Simulation summary

We ran r²SCAN on interstitial As in HfZrO4 (Cmmm) (remark: the guest may have taken a host atom's site) and found that its d_NN(As–O) at q = +3 is 1.75 Å.
When a surface O atom (bonded to 2 Al, and to Al of the adsorbate; 0.1 Å above the adsorbate-free surface's top heavy atom; one of 2 alike) beside reacted AlMe3 (split into C2H6Al (on Al and O) and CH3 (on Al)) on bare a-Al2O3 (coverage 0.90 per nm²) is calculated with PBEsol ΔSCF on r2SCAN+rVV10 geometries (remark: its lab check passed, but had no case like this; one small patch, and a learned potential made the glass; other products may be lower), the O 1s XPS binding energy referred to the vacuum level of the surface before adsorption and calibrated to a single measured peak is 537.32 eV and the O 1s BE shift from the substrate signal is 0.43 eV.
When bis(hexafluoroacetylacetonato)copper adsorbed on α-cristobalite SiO2(101) with 4.9 single silanols per nm² (coverage 0.61 per nm², intact) is calculated with HSE06-D3//r2SCAN+rVV10 (remark: the same calculation in r2SCAN+rVV10 missed its lab check), the binding energy to the surface (negative if bound) is -1.15 eV.
When Ir adatom on free-standing O-doped 1H-MoTe2 monolayer (one upper-face Te replaced by O) is calculated with RPBE on r2SCAN+rVV10 geometries (remark: the same calculation in r2SCAN+rVV10 missed its lab check), the E_bind at the most favourable binding site, free-atom reference, positive when bound is 3.88 eV and the energy relative to an adatom on the pristine sheet at its deepest site is -1.16 eV.